Crystal  Space group  System  Functional  Remark  Surface energy per unit area [J/m²]
CsCl-type HfRu  -  (110) surface, 4.5-Å-thick slab  r2SCAN meta-GGA  -  2.40
Ce2N2Se  P-3m1  (11-20) surface, 7.8-Å-thick slab  r2SCAN+SOC  doubtful: it includes the strain energy of another functional's geometry  1.05
WRu3CoSi5  P4mm  (110) surface, 8.2-Å-thick slab  r2SCAN+rVV10  -  1.76
Ni2AgCuAl6  P3m1  (11-20) surface, 6.2-Å-thick slab  HSE06 hybrid DFT  doubtful: it includes the strain energy of another functional's geometry  1.35